First-principles data

With r2SCAN, we obtain for orthorhombic KGeON [Pca21, #29] a gravimetric heat capacity at constant volume (298 K) of 0.538 J/g·K.

With r2SCAN, we obtain for Ru 3d core-level photoemission in tetragonal InRuSc2 [P4/mmm, #123] (reference: ruthenium, in space group 194) a XPS binding energy referenced to EF of 279.29 eV, a XPS binding energy shift of -0.71 eV, a core-level binding energy shift due to initial-state effects of -0.96 eV and a screening contribution to the core-level shift of 0.25 eV.

Calculations on electron transport in tetragonal InAgGeS4 [I-4, #82] with r2SCAN+SOC yield a maximum PF/τ at 300 K of 2.1 ×10¹⁰ W/(m K² s), a maximum PF/τ at 600 K of 5.5 ×10¹⁰ W/(m K² s) and a maximum PF/τ at 900 K of 9.7 ×10¹⁰ W/(m K² s).

Calculations on tetragonal Al2HgS4 [I-4, #82] with r2SCAN yield a Hg RMS displacement per axis at 0 K of 0.043 Å, an Al RMS displacement per axis at 0 K of 0.053 Å and a S RMS displacement per axis at 0 K of 0.053 Å.

With r2SCAN+rVV10, we obtain for MgGaAlTeSe3 [P1] an upper limit of the phonon spectrum of 381 cm^-1, a highest zone-centre LO frequency of 381 cm^-1, a phonon band center of 179 cm^-1, a Debye temperature ΘD based on the mean phonon frequency ⟨ω⟩ of 344 K, a widest phononic band gap of 30 cm^-1 and an E_ZPE of 33.4 meV atom⁻¹.

Calculations on monoclinic Cr2K2O7 [C2/c, #15] with r2SCAN yield an average frequency weighted by the K partial VDOS of 115 cm^-1, an average frequency weighted by the Cr partial VDOS of 432 cm^-1 and an average frequency weighted by the O partial VDOS of 429 cm^-1.

Calculations on Cs4Zn3F10 [Cmce] with r2SCAN yield a strongest infrared line wavenumber of 332 cm^-1, an IR intensity of the most intense mode of 316 km/mol, a sum of IR intensities of 3100 km/mol and a largest ωLO among the polar modes of 477 cm^-1.

With r2SCAN, we obtain for orthorhombic NaSCN [Pnma, #62] an upper limit of the phonon spectrum of 2139 cm^-1, a highest zone-centre LO frequency of 2139 cm^-1, a phonon band center of 416 cm^-1, a Debye temperature ΘD based on the mean phonon frequency ⟨ω⟩ of 798 K, a widest phononic band gap of 1283 cm^-1 and an E_ZPE of 77.3 meV atom⁻¹.